{"formula": "Mo(NtBu)2(NMe2)2 adsorbed on TiN(111), with a full layer of O in the places of the next N", "case": "adsorbed without dissociation, 0.68/nm²", "xc": "rev-vdW-DF2", "remark": "an idealized termination; a bond of the surface opens", "shortest bond from adsorbate N to surface Ti [Å]": 2.07}
{"formula": "wurtzite Al0.75Sc0.25N:Zr with 6.25% cation-site substitution and 2.08% of cation sites vacant for charge compensation", "case": "(0001)-oriented film at +1% biaxial strain, single Al32Sc12Zr3N48 special quasirandom structure", "xc": "DFT-LDA", "remark": "not checked against measurements", "lattice constant a [Å]": 3.293, "lattice constant c [Å]": 4.789}
{"formula": "the reaction SiI2OC(CH3)(CHC(CH3)(O))* → SiIOC(CH3)(CHC(CH3)(O))* + I* on Co/Si-terminated CoSi(100)", "xc": "harmonic transition-state theory on RPBE//rev-vdW-DF2", "remark": "an adsorbate has partly split; only an estimate, as no saddle converged", "log10 of the forward rate constant in s⁻¹ (200 °C)": 11.7, "log10 of the forward rate constant in s⁻¹ (300 °C)": 11.7, "log10 of the forward rate constant in s⁻¹ (400 °C)": 11.8}
{"formula": "scission of surface-bound CCC(C)CCHC(C)O into surface-bound CCC(C)CCHCO and a carbon adatom on Ru(10-11)", "xc": "harmonic transition-state theory on optB88-vdW//rev-vdW-DF2", "remark": "the same calculation in rev-vdW-DF2 missed its lab check on barriers", "log10 of the forward rate constant in s⁻¹ (200 °C)": 4.1, "log10 of the forward rate constant in s⁻¹ (300 °C)": 5.7, "log10 of the forward rate constant in s⁻¹ (400 °C)": 6.9, "log10 of the backward rate constant in s⁻¹ (300 °C, per site at unit coverages)": 1.7}
{"formula": "interstitial H in amorphous In-Ga-Zn oxide (In:Ga:Zn = 2:3:1)", "case": "mean over 3 sites with 1 In + 2 Ga around the hydroxyl's O", "xc": "HSE06 hybrid DFT", "remark": "a learned potential made the glass; not checked against measurements", "lowest single-hop barrier (charge +1, the proton moves to another O) [eV]": 0.49}
{"formula": "pristine Pt(111)", "case": "surface Pt atom (bonded to 9 Pt, and to 2 C of the adsorbate; 0.2 Å above the adsorbate-free surface's top heavy atom; one of 2 alike) beside the adsorbed product of the step RuCp2 → Ru(C5H5)* + C5H5*, areal coverage of 0.94 per square nanometer", "xc": "PBEsol ΔSCF on r²SCAN+rVV10 geometries", "remark": "its lab check passed, but had no case like this; the program warned about the relaxation's electronic state; the product may have lower forms", "core-level Pt 4f7/2 binding energy (from the Fermi level, calibrated to one measured line) [eV]": 71.57, "core-level Pt 4f7/2 binding-energy shift (relative to the substrate's own line) [eV]": 0.51}
{"formula": "aqueous cleavage of the Si-O bond of SiF-O at a corner of the cage Si4O6, whose other corners bear H (a cluster model of SiO2) by HF2⁻", "case": "3 additional explicit water molecules, 1 M etchant, associative mechanism", "xc": "r²SCAN-D4/SMD//B3LYP-D4", "remark": "this method missed its lab check; in ωB97M-V/SMD it lies below a neighboring minimum, so is no barrier from that side", "Gibbs energy of the third transition state relative to the separated reactants (Si-O breaks and H transfer, 25 °C) [kJ/mol]": -52.3}
{"formula": "amorphous SiO2 with 4.1×10¹⁴ OH/cm²", "case": "reaction O-[C3H9Si]* + InMe3 → O-InMe2* + [C3H9Si]Me (InMe3 = trimethylindium) at a full inhibitor layer of (dimethylamino)trimethylsilane (bound by SiMe3(NMe2) + H* → SiC3H9* + C2H7N; 2.8 per nm²), 1.45 nm² supercell, gas pressure 10 Pa", "xc": "transition-state theory on optB88-vdW//r²SCAN+rVV10", "remark": "not checked against measurements; one patch of a glass that a learned potential made; the slab has a lower form; with estimated vibrations", "log10 of the rate constant of the reaction from the adsorbed state in s⁻¹ (250 °C)": -11.4}
{"formula": "HfSi", "sg": "Pnma", "case": "Hf on Si's site", "xc": "r²SCAN + dilute-defect thermodynamics", "remark": "not checked against measurements", "effective formation energy at low temperature (stoichiometric crystal) [eV]": 5.23}
{"formula": "bare Pnma-NiSi(010) (shortest cell edge along b)", "case": "O atom (bonded to 2 Si of the surface; one of 2 alike) of reacted O2 (split into 2 × O (on Si)), areal coverage of 0.89 per square nanometer", "xc": "RPBE ΔSCF on r²SCAN+rVV10 geometries", "remark": "not checked against measurements; the thin slab distorts; the surface is metastable, as it has a lower form; other products may be lower", "core-level O 1s binding-energy shift (relative to O bonded to 2 H in gaseous H2O, after adding the adsorbate-free surface's work function) [eV]": -4.97}
{"formula": "bare, unpassivated (0001) surface of the α polymorph of Al2O3", "case": "O atom (bonded to C, and to Al of the surface) of intact adsorbed acetic acid, areal coverage of 0.73 per square nanometer", "xc": "r²SCAN on r²SCAN+rVV10 geometries", "remark": "at best metastable, as a reacted form is lower", "Bader charge of O (ground state) [e]": -1.32}
{"formula": "H-covered 4H-SiC(11-20)", "case": "reaction H(g) + H* → H2(g) (abstraction by a radical) at a surface Si atom, 1.07 nm² cell", "xc": "r²SCAN+rVV10", "zero-point correction to the reaction energy (from the separated reactants to the separated products) [eV]": 0.03}
{"formula": "gas-phase reaction BMe2(O2CH) → BHMe2 + CO2", "xc": "r²SCAN-D4//PBE0-D3(BJ)", "remark": "not checked against measurements", "reaction enthalpy at 298 K [kJ/mol]": 75.3}
{"formula": "Si", "case": "S_Si–Sn_Si center, total magnetic moment 0 μB for q = +2 and 1 μB for q = +1", "xc": "r2SCAN meta-GGA", "remark": "such barriers missed their lab check, and real ones can be far lower", "classical capture barrier from the configuration-coordinate curves (hole capture at charge +1) [eV]": 0.40, "Marcus capture barrier (hole capture at charge +1) [eV]": 0.54}
{"formula": "the aqueous cleavage of the Ge-Ge bond of GeH(SiH3)2-GeH3 (a cluster model of SiGe) by HF2⁻", "case": "3 further explicit waters, etchant at 1 mol/L, direct path with no adduct", "xc": "PBE0-D3(BJ)/SMD//B3LYP-D4", "remark": "this method missed its lab check; the change with temperature is unreliable; ωB97M-V's barriers for Ge and SiGe are far above those from measured etch rates", "log10 of the Eyring rate per bond in s⁻¹ (80 °C, 1 mol/L of etchant)": -13.9}
{"formula": "GaN (P63mc) with Ge on 2.08% of the Ga sites (9.2×10²⁰ cm⁻³)", "case": "periodic array of neutral dopants, at the undoped r2SCAN lattice, no spin-orbit coupling", "xc": "TASK on r²SCAN geometries", "remark": "not checked against measurements", "Fermi level above the conduction band edge [eV]": 1.150}